Calculated properties

Q: What does DFT-HSE06 give for an AlPt$_2$Mn(110) slab (P4/mmm) (8.0-Å-thick slab) (remark: not the ground state)?
A: The calculated band-gap energy is 0.00 eV.

Q: What does TM give for AuNb$_2$ (Fmmm)?
A: The calculated band-gap energy is 0.00 eV.